Computed values

The (11-21) surface plane of trigonal Ce3Bi2S (P-3m1, No. 164) was studied in r²SCAN, where its surface energy γ equals 0.90 J/m2.
Within r²SCAN, the (100) surface of rock-salt VN (Fm-3m) is found to have a surface energy γ of 1.19 J/m2.